Simulation summary

Calculations on Y on Hf's site next to interstitial H in HfO2 (Pca21) (charge +1, spin 1/2, about C1 symmetry, nucleus: Hf with 7 O at 2.09 to 2.25 Å, 2.1 Å from the atom with the most spin) with DD-PBE0 on HSE06 geometries (remark: the electron may be partly the host's own; the isotropic part lacks core polarization) yield an isotropic hyperfine coupling constant of ¹⁷⁷Hf of -17.6 MHz and a ¹⁷⁷Hf dipolar HFC A_dip (A∥ = A_iso + 2A_dip) of -0.59 MHz.